Simulation summary

transition-state theory on optB88-vdW//r2SCAN+rVV10 run on bare TiN(100), reaction [C6H6N]* + Ru(PhEt)(Et-chd) → [C6H6N]Ru(PhEt)* + Et-chd (Ru(PhEt)(Et-chd) = (1-ethyl-1,4-cyclohexadiene)(ethylbenzene)ruthenium) at a full inhibitor layer of aniline (bound by aniline → C6H6N* + ½ H2; 4.5 per nm²), 1.78 nm² cell, gas at 10 Pa (remark: not checked against measurements; from a constrained structure, not a true saddle; its electronic state is in doubt; the final products' energy is unknown; with estimated vibrations) finished: log10(net TOF / s⁻¹) at 150 °C, without competing reactions = -68.2, log10(net TOF / s⁻¹) at 250 °C, without competing reactions = -55.4, log10(net TOF / s⁻¹) at 350 °C, without competing reactions = -46.7
LDA on r2SCAN+rVV10 geometries run on unsupported (001) nanosheet comprising 4 cationic layers of t-ZrO₂ (P42/nmc), indexed on a 3.6 × 3.6 × 5.2 Å cell, with 2 H2O taken up on each face per 26 Å² cell (remark: not checked against measurements) finished: bulk energy of the parent phase with respect to monoclinic P21/c bulk = 54.7 meV per cation
CCSD(T)//ωB97X-D3(BJ) run on the gas-phase dissociation CH2F → CHF + H (remark: not checked against measurements) finished: D_0 = 3.99 eV
PBE0-D3(BJ)//ωB97X-D3(BJ) run on gas-phase dissociative electron attachment e⁻ + InMe2(OH2) → InMe(OH2) + CH3⁻ (remark: not checked against measurements) finished: 0 K thermochemical limit for the reaction = 1.24 eV
PBEsol ΔSCF on r2SCAN+rVV10 geometries run on clean (111) surface of rhodium, C atom (bonded to 3 H and Si; one of 3 alike) of intact adsorbed SiMe3(OMe), coverage 1.01 per nm² (remark: its lab check passed, but had no case like this) finished: binding energy Eb of the carbon 1s level with respect to the Fermi energy after calibration to one experimental line = 283.69 eV
r2SCAN run on a stack of SiO2 on Si0.5Ge0.5(001) strained to Si, interface 2 (remark: one small model of the interface; the alloy is an ordered stand-in; the same calculation in HSE06 missed its lab check) finished: height of the Si₀.₅Ge₀.₅ valence band maximum above that of amorphous SiO₂ = 4.04 eV, conduction band minimum of amorphous SiO₂ relative to the Si₀.₅Ge₀.₅ conduction band minimum = 1.90 eV
r2SCAN run on amorphous InGaZnO₄ (a-InGaZnO₄), Ga atom (bonded to 4 O; 3.63 Å from the defect) at interstitial H (charge -1; as H on metal; nearest metals Zn at 1.7 Å, Ga at 1.7 Å, Ga at 3.1 Å, In at 3.4 Å and In at 3.4 Å) (remark: such values missed their lab check; a learned potential made the glass; usually not the lowest form at this charge; includes a lasting rearrangement of the glass) finished: ⁷¹Ga C_Q = 22.9 MHz, electric field gradient asymmetry parameter = 0.47
vdW-DF2 run on CF₃ on Ru(0001) with every fcc hollow filled by H, coverage 0.99 per nm², intact (remark: at best metastable, as a reacted form is lower in r2SCAN+rVV10) finished: minimum C-Ru distance between adsorbate C and surface Ru = 2.18 Å